Q: What does r2SCAN+rVV10 give for CH3I on hydroxylated α-Al2O3(0001) with 15.3 bridging OH per nm² (molecular adsorption, coverage 0.73 nm⁻²)?
A: The minimum non-bonding separation of adsorbate I from surface O is 2.84 angstrom, the maximum change in I–C bond length upon adsorption is 0.014 angstrom and the maximum change in C–H bond length upon adsorption is 0.001 angstrom.